According to r2SCAN and HSE06, CuMgZnF6 [P4_2nm] has a frequency ω of the strongest infrared-active mode of 426 1/cm, a highest infrared intensity among the vibrational modes of 449 km/mol, a total IR intensity of 2207 km/mol and a maximum polar-mode LO frequency ω_LO of 587 1/cm. According to HSE06 with spin–orbit coupling, conduction-band electrons in Cu2CdIn2Se5 [Cm] has an absolute Seebeck coefficient S(T = 900 K) at doping level N = 1e+18 cm⁻³ of -287 uV/K and an absolute Seebeck coefficient S(T = 900 K) at doping level N = 1e+19 cm⁻³ of -163 uV/K.